- hydroxylated (111) surface of bixbyite-type In<sub>2</sub>O<sub>3</sub> with a bridging OH coverage of 3.4 nm⁻², surface O atom (bonded to In, and to Sn of the adsorbate; accepting an H bond from O; 0.7 Å above the adsorbate-free surface's top heavy atom) beside the adsorbed product of the step O-Sn(NMe2)3* + H2O → O-Sn(NMe2)2(OH)* + HNMe2 (earlier: Sn(NMe2)4 binds at O-H and loses NMe2 as HNMe2), surface coverage 0.56 nm⁻²: r2SCAN+rVV10 (remark: the product may have lower forms) O-In bond distance 2.08 angstrom, d(O–Sn_ads) 1.96 angstrom, H-to-acceptor distance in the hydrogen bond received from oxygen 1.80 angstrom